Calculations on Sn4RuCo (I422) with r²SCAN yield a mean Bader basin volume (Co) of 13.8 Å³, a mean Bader basin volume (Ru) of 18.4 Å³ and a mean Bader basin volume (Sn) of 20.6 Å³.
Calculations on GaCoDy3Se7 (P63) with r²SCAN yield a mean Bader basin volume (Dy) of 16.6 Å³, a mean Bader basin volume (Co) of 11.7 Å³, a mean Bader basin volume (Ga) of 13.2 Å³ and a mean Bader basin volume (Se) of 29.2 Å³.